formula	space group	case	method	remark	surface energy [J/m2]
TiPdP(001) surface	Pnma	thickness t = 3.6 Å	HSE12s	doubtful: it includes the strain energy of another functional's geometry	1.84
BaMg3(0001) surface	P6_3/mmc	thickness t = 5.4 Å	DFT-PBEsol	-	0.51
CaLaCo4P4	P4/mmm	(101) surface, 3.5 Å film	HSEsol	doubtful: it includes the strain energy of another functional's geometry	1.30
Co4NiCu2	R-3m	(11-20) surface, 3.7 Å film	DFT-r2SCAN	doubtful: it includes the strain energy of another functional's geometry	2.34
Ag2HgSiSe3Te(010) surface	Cm	thickness t = 8.3 Å	HISS+SOC	doubtful: it includes the strain energy of another functional's geometry	0.25
Sc2RuNi(110) surface	P4/mmm	thickness t = 11.2 Å	DFT-HSE06	doubtful: it includes the strain energy of another functional's geometry	1.97
L12 PdCu3(311) surface	-	thickness t = 4.4 Å	HISS	doubtful: it includes the strain energy of another functional's geometry	1.57
BaZnOS(110) surface	Pca2_1	thickness t = 10.2 Å	WC	doubtful: it includes the strain energy of another functional's geometry	0.58
CoPtNi2(110) surface	P4mm	thickness t = 3.7 Å	SevenNet-l3i5 (machine-learned potential)	-	1.67
Ca3Mg4La(110) surface	P4/mmm	thickness t = 13.8 Å	DFT-PBEsol	-	0.70
CaMgAu2(11-20) surface	R-3m	thickness t = 11.6 Å	DFT (LDA)	doubtful: it includes the strain energy of another functional's geometry	0.98
FeCo3Pd2(10-10) surface	P-3m1	thickness t = 6.8 Å	DFT-r2SCAN	-	1.89
Sc6RuP2(10-10) surface	P-62m	thickness t = 18.5 Å	MACE-MPA-0 (machine-learned potential)	-	1.05
InSn3Bi(001) surface	P2_1/m	thickness t = 8.7 Å	mBEEF	doubtful: it includes the strain energy of another functional's geometry	0.29
ordered Cd0.8Hg0.2Se(11-20) surface	R3m	thickness t = 4.3 Å	DFT-r2SCAN	-	0.27
AgGa2Al3(010) surface	C2/m	thickness t = 8.7 Å	PET-OMAD-S (machine-learned potential)	-	0.87
VNbCSn(11-20) surface	P-6m2	thickness t = 4.7 Å	DFT-PBEsol	-	2.22
ordered Zr0.5Ti0.5As(11-20) surface	R3m	thickness t = 7.3 Å	MS-B86bl	doubtful: it includes the strain energy of another functional's geometry	1.35
MgHg2S3(100) surface	Cmc2_1	thickness t = 18.4 Å	DFT-PBEsol	-	0.23
SrCa3Cu4	P3m1	(11-20) surface, 10.4 Å film	DFT-HSE06	doubtful: it includes the strain energy of another functional's geometry	0.67
AgCdInSe3(010) surface	Cm	thickness t = 6.4 Å	DFT-r2SCAN	-	0.37
Mn2NiAl3(110) surface	P4/mmm	thickness t = 5.9 Å	SevenNet-0 (machine-learned potential)	-	1.59
MgHf2In3(100) surface	Cmmm	thickness t = 6.2 Å	PET-OMAD-S (machine-learned potential)	-	1.40
CaMgGe(001) surface	Pnma	thickness t = 4.1 Å	DFT (LDA)	doubtful: it includes the strain energy of another functional's geometry	0.82
PdAu2Al6(001) surface	Immm	thickness t = 6.3 Å	DFT-r2SCAN	-	1.29
Zn7Al(100) surface	I4/mmm	thickness t = 5.8 Å	DFT-HSE06	doubtful: it includes the strain energy of another functional's geometry	0.93
ordered Cd0.25Zn0.75O(100) surface	I-42m	thickness t = 9.4 Å	DFT-HSE06	-	1.98
Pb3Sn2STe4(11-20) surface	R3m	thickness t = 8.9 Å	DFT-r2SCAN	-	0.22
TiWB2(110) surface	Amm2	thickness t = 4.4 Å	DFT-r2SCAN	doubtful: it includes the strain energy of another functional's geometry	3.30
ScNiSn(100) surface	Pnma	thickness t = 13.2 Å	HSE12	doubtful: it includes the strain energy of another functional's geometry	1.70
IrAu2Zn5(100) surface	I4/mmm	thickness t = 8.0 Å	r2SCAN+SOC	doubtful: it includes the strain energy of another functional's geometry	1.12
CoCu(10-11) surface	R-3m	thickness t = 8.5 Å	MEAM (force field)	-	1.72